Computed values

Calculations on Td-tungsten(IV) selenide [#31] with rVV10 yield an energy relative to the trigonal prismatic (2H) structure of 76.17 meV/atom.

Calculations on MoTe2 [P-6m2] with rVV10 yield an energy relative to the trigonal prismatic (2H) structure of 12.29 meV/atom.